DFT results

r²SCAN+rVV10 predicts that a vacuum-separated Hf0.5Zr0.5O2 (011) slab containing 8 cation planes and constructed from the nonpolar orthorhombic structure (space group Pbcn) (orientation given in the axes of a 4.9 × 5.7 × 5.2 Å cell, Hf planes alternating with Zr planes, 3 H2O per surface, in-plane cell area 38 Å²) (remark: not checked against measurements; sensitive to the arrangement of H) has a cation sublattice layer spacing L7–L8 (L1 at the face with the higher vacuum level E_vac) of 1.917 Å.